Calculations on a periodically ordered alloy containing 1 C_N per 8 N lattice sites in titanium(III) nitride [Fm-3m] (neutral Ti8N7C cell of symmetry Fm-3m, in tension along [100], other stresses relaxed) with r2SCAN yield a Ti-N bond length (most elongated bond of this type) under a tensile strain of 12.5% of 2.605 Å, a Ti-N bond length (most elongated bond of this type) under a tensile strain of 15% of 2.705 Å, a Ti-N bond length (most elongated bond of this type) under a tensile strain of 17.5% of 2.794 Å and a Ti-N bond length (most elongated bond of this type) under a tensile strain of 20% of 2.879 Å.